With detailed balance with unit sticking on rev-vdW-DF2, we obtain for TiF4 adsorbed on Si/Ti-terminated C54-TiSi2(131) (axes a < b < c) (remark: this method missed its lab check on binding energies; some starts fell apart, so it may be short-lived) a log10 k_des (s⁻¹) at 200 °C of -10.0, a log10 k_des (s⁻¹) at 300 °C of -5.4 and a log10 k_des (s⁻¹) at 400 °C of -2.2.